Computed values

Formula  System  Theory  Remark  Result
the bcc Mo(110) / ThSi2-type LaSi2(100) junction  listed from the bottom up, matched at 26:3 surface cells, strained by up to 1.4%, each crystal's close-packed rows turned from the last one's by 7°  GGA-PBEsol  the same calculation in r2SCAN missed its lab check; an idealized interface; a layer is distorted or partly rebuilt; a lower structure may exist  adhesion work of LaSi₂ atop Mo 3.04 J/m2
stack of N-terminated rock-salt TaN(111) (bottom) and fcc Al(111) (top)  bottom-to-top order, 13:16 surface-cell match, maximum strain 0.4%, 14° twist between close-packed rows of successive crystals  RPBE  the same calculation in r2SCAN missed its lab check; an idealized interface; a layer is distorted or partly rebuilt; counted to the lower form of the bare face  adhesion energy of aluminum on TaN 1.00 J/m2